Simulation summary

| crystal | method | Co-C distance in the transition state (breaking bond) [Å] | C-H distance in the transition state (forming bond) [Å] | magnitude of the transition state's imaginary frequency (rigid slab) [cm-1] | net Bader charge on the adsorbate in the transition state [e] | zero-point correction to the forward barrier [eV] |
|---|---|---|---|---|---|---|
| conversion of adsorbed Co(CH₂CHCH₂)(CO)₃ and adsorbed hydrogen into adsorbed Co(CO)₃ and adsorbed CH₃CHCH₂ on Co(0001) | rev-vdW-DF2 | 2.26 | 1.52 | 973 | -1.41 | -0.06 |